## cuprous iodide, 2D sheet, uniaxial ΔL/L_0 = +3% along the in-plane direction orthogonal to a shortest lattice vector
DFT-PBE results
mean distance to the closest neighbouring atom: 2.683 Å
vertical height h between the lowest and highest atoms: 3.352 Å
minimum first-shell distance around I: 2.683 Å
longest I–neighbour distance in the first coordination sphere: 2.684 Å
lateral strain ε_lat (in-plane): 0.492 %

## Zr3VC2N2 (No. 160)
DFT-PBEsol results
density of electronic states g(E) within roughly 0.2 eV on either side of the Fermi level: 0.337 states/eV per atom

## SnGe2O6 (No. 21)
MACE-MPA-0 (machine-learned potential) results
volume per atom: 18.7 Å^3/atom

## Ta2MoS8 (No. 65)
DFT-PBE results
density ρ: 4.213 g/cm³
mean distance to the closest neighbouring atom: 2.342 Å
unit-cell parameter a: 4.708 Å
cell length b: 25.25 Å
c: 4.738 Å
avg. 1NN shell distance (S site): 2.405 Å

## In2ScAlN4 (P3m1)
SevenNet-0 (machine-learned potential) results
enthalpy of formation: -0.67 eV atom⁻¹

## ScInGaN3 (No. 8), +0.8% biaxial strain parallel to (100)
PET-OMAD-S (machine-learned potential) results
volume per atom: 13.7 Å^3/atom

## In7AlAs8 (No. 25), under biaxial strain of +4.5% in the (001) plane, other dimensions fixed
DFT-r2SCAN results
ΔE vs. the undeformed cell: 40.88 meV/atom
mean biaxial stress (tension positive): 4.758 GPa

## Ga3N2Sb (No. 156)
DFT-PBEsol results
remark: doubtful: the cell is unstable against strain in DFT
elastic stiffness coefficient c11: 189.0 GPa
elastic stiffness coefficient c12: 86.23 GPa
elastic stiffness coefficient c13: 23.09 GPa
elastic stiffness coefficient c33: 51.45 GPa
elastic stiffness coefficient c44: -20.32 GPa

## RuCo2NiSi8 (No. 47)
DFT-PBEsol results
bulk modulus B: 187 GPa

## BaIn2 (P4/nmm)
PBE+D3 results
volume per atom: 34.1 Å^3/atom

## InScO3 (No. 194)
DFT-PBEsol results
remark: without LO-TO splitting
highest phonon wavenumber at q = 0 (without LO–TO splitting): 634 1/cm

## GeSi2O6 (C2), -1.5% biaxial strain in the (001) plane
PBE+D3 results
remark: doubtful
directionally averaged hole effective mass (harmonic mean): 3.687 m₀

## YCr3FeC (No. 191)
DFT-PBE results
unit-cell parameter a: 5.093 Å
c: 6.936 Å

## Mg4SnZnO6 (No. 10), external pressure of 6 GPa
DFT-PBEsol results
longest O–neighbour distance in the first coordination sphere: 2.376 Å
relative change in volume ΔV/V_0: -3.821 %

## YAlSe3 (No. 155)
DFT-PBEsol results
enthalpy of formation: -1.25 eV atom⁻¹

## CoPt2Ni3Si6 (No. 99), +1% biaxial strain parallel to (001)
PW91 results
density of electronic states g(E) within roughly 0.4 eV on either side of the Fermi level: 0.278 states/eV per atom

## HfTaN2 (No. 164)
DFT-PBE results
remark: without LO-TO splitting
highest phonon wavenumber at q = 0 (without LO–TO splitting): 479 1/cm

## SrPbZr2O6 (Pmm2)
HSE06@PBE results
theoretical bandgap: 4.73 eV

## MgZnO2 (Pmc21), +3% uniaxial strain along [100]
PET-MAD-S 1.6 (machine-learned potential) results
remark: without LO-TO splitting
highest phonon wavenumber at q = 0 (without LO–TO splitting): 558 1/cm

## Ag3Cu2Cl5 (No. 12)
DFT-PBEsol results
enthalpy of formation: -0.40 eV atom⁻¹

## Cd6ZnSTe6 (No. 8), +0.5% biaxial strain parallel to (100)
Stillinger-Weber (force field) results
ΔE vs. the undeformed cell: 0.430 meV/atom
mean biaxial stress (tension positive): 0.437 GPa

## ScAlN2 (No. 156)
DFT-PBEsol results
volume per atom: 12.2 Å^3/atom

## Sn3Zr3C4Ge2 (No. 156)
r2SCAN+rVV10 results
remark: doubtful: it includes the strain energy of another functional's geometry
enthalpy of formation: 0.14 eV atom⁻¹

## Y2FeAlO6 (No. 123)
DFT-PBE results
density ρ: 5.661 g/cm³
mean distance to the closest neighbouring atom: 2.015 Å
unit-cell parameter a: 3.729 Å
c: 7.522 Å
mean distance d_avg of the 12 nearest atoms from the Y site: 2.645 Å